At the PET-OMat-S (machine-learned potential) level, monoclinic In1 Pd2 [C2/m, no. 12] shows a shear modulus (Hill average) of 41.79 GPa, a Young's modulus (Hill average) of 113.0 GPa, a Poisson's ratio (Hill average) of 0.352, a longitudinal speed of sound in a polycrystal of 4.142 km/s, a transverse speed of sound in a polycrystal of 1.979 km/s and an elastic Debye temperature of 257.7 K.
At the EAM (force field) level, orthorhombic Co1 Ni1 Ta1 [Cmcm, no. 63] (remark: doubtful: it relaxed to a cell whose proportions differ from the given one's by over 8%) shows a shear modulus (Hill average) of 48.52 GPa, a Young's modulus (Hill average) of 133.3 GPa, a Poisson's ratio (Hill average) of 0.374, a longitudinal speed of sound in a polycrystal of 4.362 km/s, a transverse speed of sound in a polycrystal of 1.957 km/s and an elastic Debye temperature of 279.2 K.
According to r2SCAN, monoclinic Nb1 P2 Si2 Ta1 [Pm, no. 6] (remark: doubtful: the cell's symmetry or starting geometry may have kept it from a lower structure) has a shear modulus (Hill average) of 69.41 GPa and a Young's modulus (Hill average) of 178.2 GPa.
According to EAM (force field), tetragonal Co1 Pt3 [I4/mmm, no. 139] has a shear modulus (Hill average) of 79.28 GPa, a Young's modulus (Hill average) of 217.7 GPa, an elastic constant C11 of 357.4 GPa, an elastic constant C12 of 250.1 GPa, an elastic constant C13 of 250.3 GPa and an elastic constant C33 of 355.6 GPa.
At the PET-OMat-S (machine-learned potential) level, Rh6AgAuZn4 [I4/mmm] shows a shear modulus (Hill average) of 56.11 GPa, a Young's modulus (Hill average) of 150.8 GPa, an elastic constant C11 of 256.7 GPa, an elastic constant C12 of 74.69 GPa, an elastic constant C13 of 147.3 GPa and an elastic constant C33 of 194.7 GPa.
At the EAM (force field) level, tetragonal Au1 Ni5 Pt4 [P4/mmm, no. 123] shows a shear modulus (Hill average) of 53.63 GPa, a Young's modulus (Hill average) of 147.6 GPa, an elastic constant C11 of 284.1 GPa, an elastic constant C12 of 142.0 GPa, an elastic constant C13 of 179.0 GPa and an elastic constant C33 of 218.6 GPa.
According to MACE-MPA-0 (machine-learned potential), cubic S3 Sn1 Sr1 [Pm-3m, no. 221] has a shear modulus (Hill average) of 24.92 GPa, a Young's modulus (Hill average) of 65.67 GPa, an elastic constant C11 of 113.8 GPa, an elastic constant C12 of 33.12 GPa, an elastic constant C44 of 17.86 GPa and a Poisson's ratio (Hill average) of 0.318.
According to MACE-MPA-0 (machine-learned potential), orthorhombic Al1 Au1 Ba1 [Pnma, no. 62] has a shear modulus (Hill average) of 14.33 GPa, a Young's modulus (Hill average) of 36.90 GPa, a Poisson's ratio (Hill average) of 0.287, a longitudinal speed of sound in a polycrystal of 2.665 km/s, a transverse speed of sound in a polycrystal of 1.456 km/s and an elastic Debye temperature of 156.3 K.
At the SevenNet-0 (machine-learned potential) level, trigonal C1 Hf4 N1 Si2 [P-3m1, no. 164] shows a shear modulus (Hill average) of 67.72 GPa, a Young's modulus (Hill average) of 178.7 GPa, an elastic constant C11 of 243.1 GPa, an elastic constant C12 of 122.4 GPa, an elastic constant C13 of 133.0 GPa and an elastic constant C33 of 224.1 GPa.
At the MACE-MPA-0 (machine-learned potential) level, rhombohedral Hf3 Pt1 S4 Te4 [R3m, no. 160] shows a shear modulus (Hill average) of 13.85 GPa, a Young's modulus (Hill average) of 36.26 GPa, an elastic constant C11 of 48.43 GPa, an elastic constant C12 of 20.68 GPa, an elastic constant C13 of 20.95 GPa and an elastic constant C33 of 64.98 GPa.
At the PET-OMAD-S (machine-learned potential) level, tetragonal Mg1 Na2 S4 Sn1 [P-42m, no. 111] shows a shear modulus (Hill average) of 7.89 GPa, a Young's modulus (Hill average) of 22.05 GPa, an elastic constant C11 of 40.98 GPa, an elastic constant C12 of 35.14 GPa, an elastic constant C13 of 28.12 GPa and an elastic constant C33 of 60.77 GPa.
At the PET-OMat-S (machine-learned potential) level, tetragonal In1 Pt3 [I4/mmm, no. 139] shows a shear modulus (Hill average) of 45.05 GPa, a Young's modulus (Hill average) of 125.0 GPa, an elastic constant C11 of 236.5 GPa, an elastic constant C12 of 150.7 GPa, an elastic constant C13 of 167.1 GPa and an elastic constant C33 of 230.6 GPa.
At the PET-OMAD-S (machine-learned potential) level, tetragonal Ag4 Ba2 Ge3 In1 [P-4m2, no. 115] shows a shear modulus (Hill average) of 24.31 GPa, a Young's modulus (Hill average) of 64.32 GPa, an elastic constant C11 of 93.25 GPa, an elastic constant C12 of 28.83 GPa, an elastic constant C13 of 54.50 GPa and an elastic constant C33 of 86.65 GPa.
According to MACE-MPA-0 (machine-learned potential), LaAlGa2O6 [R-3] has a shear modulus (Hill average) of 57.50 GPa, a Young's modulus (Hill average) of 151.3 GPa, an elastic constant C11 of 261.1 GPa, an elastic constant C12 of 105.5 GPa, an elastic constant C13 of 66.72 GPa and an elastic constant C33 of 237.2 GPa.
According to HISS, tetragonal Al3 Au4 La1 [P4/mmm, no. 123] (at the lattice parameters of LaAu4Ga3) (remark: doubtful: the k-mesh, or the interpolation on it, may be too coarse) has a shear modulus (Hill average) of 33.05 GPa, a Young's modulus (Hill average) of 89.44 GPa and an elastic constant C44 of 26.94 GPa.
According to PET-MAD-S 1.6 (machine-learned potential), trigonal Ge1 In2 S1 Te2 [P3m1, no. 156] has a shear modulus (Hill average) of 17.47 GPa, a Young's modulus (Hill average) of 43.93 GPa, an elastic constant C11 of 74.43 GPa, an elastic constant C12 of 28.73 GPa, an elastic constant C13 of 22.30 GPa and an elastic constant C33 of 24.89 GPa.
According to PET-OMat-S (machine-learned potential), trigonal Ca1 Cl6 K1 Sb1 [P312, no. 149] has a shear modulus (Hill average) of 5.16 GPa, a Young's modulus (Hill average) of 13.63 GPa, an elastic constant C11 of 27.54 GPa, an elastic constant C12 of 15.36 GPa, an elastic constant C13 of 8.16 GPa and an elastic constant C33 of 11.70 GPa.
According to MACE-MPA-0 (machine-learned potential), rhombohedral Ba1 Ca3 Cu2 Rh6 [R3m, no. 160] has a shear modulus (Hill average) of 37.64 GPa, a Young's modulus (Hill average) of 99.69 GPa, an elastic constant C11 of 159.2 GPa, an elastic constant C12 of 84.16 GPa, an elastic constant C13 of 55.48 GPa and an elastic constant C33 of 147.5 GPa.
At the PET-OMat-S (machine-learned potential) level, orthorhombic La1 Pd1 [Pnma, no. 62] (at the lattice parameters of PuPd) shows a shear modulus (Hill average) of 16.96 GPa, a Young's modulus (Hill average) of 48.20 GPa, a Poisson's ratio (Hill average) of 0.421, a longitudinal speed of sound in a polycrystal of 3.752 km/s, a transverse speed of sound in a polycrystal of 1.384 km/s and an elastic Debye temperature of 164.5 K.
According to PBEsol, orthorhombic Au1 Li1 S1 [Cmcm, no. 63] has a shear modulus (Hill average) of 8.96 GPa, a Young's modulus (Hill average) of 24.23 GPa, a Poisson's ratio (Hill average) of 0.353, a longitudinal speed of sound in a polycrystal of 2.393 km/s and a transverse speed of sound in a polycrystal of 1.141 km/s.
At the PET-OMAD-S (machine-learned potential) level, In2ScAl2N5 [I-4m2] shows a shear modulus (Hill average) of 64.75 GPa, a Young's modulus (Hill average) of 170.8 GPa, an elastic constant C11 of 271.6 GPa, an elastic constant C12 of 73.31 GPa, an elastic constant C13 of 131.2 GPa and an elastic constant C33 of 203.9 GPa.
According to PET-OMat-S (machine-learned potential), CaFe2C2 [I4/mmm] has a shear modulus (Hill average) of 66.45 GPa, a Young's modulus (Hill average) of 166.6 GPa, an elastic constant C11 of 289.4 GPa, an elastic constant C12 of 84.32 GPa, an elastic constant C13 of 36.63 GPa and an elastic constant C33 of 168.9 GPa.
At the r2SCAN level, monoclinic Ca1 Mg1 O7 V2 [C2, no. 5] shows a shear modulus (Hill average) of 28.53 GPa, a Young's modulus (Hill average) of 77.17 GPa, a Poisson's ratio (Hill average) of 0.352, a longitudinal speed of sound in a polycrystal of 6.267 km/s and a transverse speed of sound in a polycrystal of 2.993 km/s.
At the PET-OMAD-S (machine-learned potential) level, cubic Ir3 V1 [Pm-3m, no. 221] (under an applied pressure of 2 GPa) shows a shear modulus (Hill average) of 217.4 GPa, a Young's modulus (Hill average) of 534.2 GPa, an elastic constant C11 of 538.3 GPa, an elastic constant C12 of 223.2 GPa, an elastic constant C44 of 269.7 GPa and a Poisson's ratio (Hill average) of 0.229.